Calculated properties

* TiPtSi in P6_3mc, Au_Pt, 1 in 12: vdW-DF2 density of states within about 0.4 eV of the Fermi level 0.596 states/eV per atom